Computed values

crystal & system & method & remark & trap energy E_T − E_V for the +1/0 transition, with respect to the a-ZrO2 valence band [eV] \\
\hline
H interstitial near the amorphous ZrO2/amorphous Al2O3 interface & 1.4 Å deep in the amorphous Al2O3 measured from interface #2, number of bonds: 1 to O for charge +1 e, 1 to Zr for charge -1 e & HISS & one site in one model; a metastable level in HSE06; includes a wider rearrangement of the stack; the H stays a proton, with its electrons on the stack's own atoms; its depth differs with its charge; the same calculation in HSE06 missed its lab check & 5.51 \\